Calculated properties

When undoped Ag2Mo3O16Te3 (C2) is measured, the band gap is 2.85 eV. A neutral missing O atom ($\mathrm{v_{O}}$) (site 4 of 8) in monoclinic Ag$_2$Mo$_3$O$_{16}$Te$_3$ in #5 (cell size N$_{atoms}$ = 24) was studied in hybrid DFT (HSE06), where its calculated largest energy gap near the Fermi level equals 2.221 eV and its calculated E$_{LUMO}$ − E$_{HOMO}$ equals 2.221 eV.
monoclinic Cs$_2$BaThS$_4$ (cesium barium thorium sulfide) in #10 was studied in DFT-PBEsol, where its calculated largest energy gap near the Fermi level equals 2.052 eV and its calculated E$_{LUMO}$ − E$_{HOMO}$ equals 2.052 eV.
Within DD-RSH-CAM+SOC, monoclinic Hg$_3$STe$_2$ in #5 is found to have a calculated largest energy gap near the Fermi level of 1.562 eV and a calculated E$_{LUMO}$ − E$_{HOMO}$ of 1.562 eV.
Se incorporated on the Te sublattice ($\mathrm{Se_{Te}}$) in a sheet of GeTe (doped with 11.1% selenium) was studied in HISS+SOC, where its calculated largest energy gap near the Fermi level equals 2.298 eV and its calculated E$_{LUMO}$ − E$_{HOMO}$ equals 2.298 eV.
Within hybrid DFT (HSE06), rhombohedral Pb$_8$SbSe$_4$Sn$_8$Te$_{11}$ in #160 is found to have a calculated largest energy gap near the Fermi level of 0.259 eV and a calculated E$_{LUMO}$ − E$_{HOMO}$ of 0.000 eV.
Within DFT-PBEsol, Bi substituting for Ca in CaMgAsO4F in C2/c (1 in 4) is found to have a calculated largest energy gap near the Fermi level of 3.484 eV and a calculated E$_{LUMO}$ − E$_{HOMO}$ of 0.670 eV.
Within r2SCAN+D3(BJ), rhombohedral In$_3$AlSb$_4$ (indium aluminum antimonide) in #160 is found to have a calculated largest energy gap near the Fermi level of 0.503 eV and a calculated E$_{LUMO}$ − E$_{HOMO}$ of 0.503 eV.
Within r2SCAN-L, F incorporated on the O sublattice ($\mathrm{F_{O}}$) (next to 5 Li and 1 Ru) in monoclinic Li$_3$RuO$_4$ (lithium ruthenium oxide) in #13 (site fraction 1/16) is found to have a calculated largest energy gap near the Fermi level of 0.440 eV and a calculated E$_{LUMO}$ − E$_{HOMO}$ of 0.440 eV.